Calculated properties

film of tellurium trioxide (0001) [R-3c] on alumina (0001) [R-3c], fit 2 by r2SCAN+rVV10 → work of separation 3.32 J/m², shortest distance across 1.78 Å, interface dipole 0.320 eV
film of potassium zinc fluoride (110) [Pm-3m] on copper indium diselenide (110) [I-42d] by r2SCAN+rVV10 → work of separation 0.822 J/m², shortest distance across 2.20 Å, interface dipole -0.297 eV
film of sodium (110) [Im-3m] on Co2FeGa (100) [Fm-3m], fit 4 by r2SCAN+rVV10 → work of separation 1.17 J/m², shortest distance across 2.82 Å, contact potential -1.26 eV
film of bismuth tetratitanate (20-1) [C2/c] on hafnium disulfide (0001) [P-3m1] by r2SCAN+rVV10 → work of separation 0.264 J/m², shortest distance across 3.08 Å, interface dipole 0.137 eV
film of zirconium silicon selenide (001) [P4/nmm] on thallium tetrafluoroaluminate (001) [P4/mmm] by r2SCAN+rVV10 (remark: this method failed a lab check: work of separation) → work of separation 0.243 J/m²
Ag(001) on ZrO2(001) (baddeleyite structure) by r2SCAN+rVV10 (remark: this method failed a lab check: a work of adhesion's change between two substrates) → work of separation 0.780 J/m², work of adhesion (at most twice the metal's surface energy) 0.784 J/m², contact angle 113 degrees; vs experiment: Ag on ZrO2: work of adhesion = 0.43 J/m² (liquid metal)
rhenium (0001)–baddeleyite-type zirconia (−111) interface by r2SCAN+rVV10 (remark: this method failed a lab check: a work of adhesion's change between two substrates) → work of separation 1.66 J/m², work of adhesion (at most twice the metal's surface energy) 1.66 J/m², contact angle 119 degrees
film of hafnium disilicide (010) [Cmcm] on aluminum nitride (10-10) [P63mc], fit 2 by r2SCAN+rVV10 (remark: this method failed a lab check: work of separation) → work of separation 2.12 J/m²
film of tantalum digermanide (10-11) [P6222] on niobium pentoxide (100) [C2/c] by r2SCAN+rVV10 (remark: this method failed a lab check: work of separation) → work of separation 1.14 J/m²
Fm-3m Al(111) on Immm K2PtS2(001) by r2SCAN+rVV10 (remark: this method failed a lab check: work of separation) → work of separation 0.390 J/m²
Fm-3m TiN(100) on Pnma GdGaO3(100) by r2SCAN+rVV10 (remark: this method failed a lab check: work of separation) → work of separation 1.88 J/m²
film of indium(III) selenide (10-10) [P61] on KErS2 (0001) [R-3m] by r2SCAN+rVV10 → work of separation 0.692 J/m², shortest distance across 2.50 Å, interface dipole 3.88 eV
film of ruthenium aluminide (110) [Pm-3m] on gold (111) [Fm-3m] by r2SCAN+rVV10 → work of separation 3.06 J/m², shortest distance across 2.53 Å, contact potential -0.433 eV
film of LaMg (100) [Pm-3m] on Ba2ZnO3 (001) [C2/c] by r2SCAN+rVV10 (remark: this method failed a lab check: work of separation) → work of separation 1.08 J/m²
film of cobalt sulfarsenide (010) [Pca21] on aluminum arsenide (110) [F-43m], fit 2 by r2SCAN+rVV10 → work of separation 1.09 J/m², shortest distance across 2.31 Å, interface dipole 0.236 eV
film of SrIn2P2 (0001) [P63/mmc] on magnesium oxide (100) [Fm-3m] by r2SCAN+rVV10 → work of separation 0.559 J/m², shortest distance across 2.29 Å, interface dipole 1.50 eV